First-principles data

Formula  Case  Method  Remark  Overall reaction energy per removed atom [eV]
alpha-AlF3 (01-12), 6-fold coordinated site  reaction Al* + 3 F* + Htfac(g) → Al vacancy + AlF2(tfac)(g) + HF(g) (tfac = trifluoroacetylacetonate) at a top Al atom (originally bonded to 6 F), surface area of 1.92 nm² per cell  r²SCAN+rVV10  this method missed its lab check on which materials etch  4.72